Simulation summary

LiH9C5O2 (P21/c, no. 14) | derived from HSE06, and from the study of self-trapping (r²SCAN+rVV10, with the carrier's self-interaction removed), with any spin-orbit correction | calculated conduction band minimum relative to the small hole polaron level, with any spin-orbit correction to Eg: 4.93 eV
CsTl2BS3 (P21/m, no. 11) | HSE06 with spin-orbit coupling | ΔEg (smallest vertical gap minus band gap, HSE06 with SOC): 0.02 eV | spin–orbit lowering of the HSE06 gap Eg: 0.22 eV
AgCu2AsTe4(111) slab (I-42m, no. 121) | r²SCAN+rVV10 | surface energy σ: 0.44 J m-2
Cu4Ge(110) slab (I4/m, no. 87) | DFT-r2SCAN | surface energy σ: 1.31 J m-2
Cu2FeO4 (Imma, no. 74) | r²SCAN+U | G: 65 GPa | modulus of elasticity in tension: 173 GPa
Ca12RuV7O32 (P1, no. 1) | PBE0 | V/N: 13.2 Å3/atom
Ta4C3N (Pm-3m) | DFT-r2SCAN | compression modulus: 344 GPa
monocalcium gallate (CaGa2O4) (P21, no. 4) | DFT-r2SCAN | formation energy from the elements: -2.44 eV atom⁻¹
Zn3MoN4 (Pmn21, no. 31) | PBEsol with ACBN0's U's | mean Hubbard parameter U for the p states of the most electronegative anion (ACBN0): 4.6 eV
Ni2HfSi (Pnma), (101) surface | DFT-r2SCAN (remark: on (101), with the saddle 0.81 eV below the gas) | kinetic barrier to dissociative adsorption of H2S gas with the r2SCAN meta-GGA: 0.00 eV
CrB-type HfAl | DFT-r2SCAN | G: 82 GPa | modulus of elasticity in tension: 201 GPa
MgHg2Se3 (Imm2, no. 44), temperature: 300, doping: 20 | r²SCAN with spin-orbit coupling | (S²σ)_max for electron doping (CRTA, τ = 10 fs, T = 300 K): 1.0 μW/(cm K²) | best-axis power factor S²σ at optimal electron doping at 300 K for a relaxation time of 10 fs: 1.1 μW/(cm K²) | hole m*_cond at p = 10²⁰ cm⁻³ and 300 K: 0.83 m0 | (S²σ)_max for hole doping (CRTA, τ = 10 fs, T = 300 K): 7.9 μW/(cm K²) | p-type PF_max (best axis, 300 K, τ = 10 fs): 11.4 μW/(cm K²)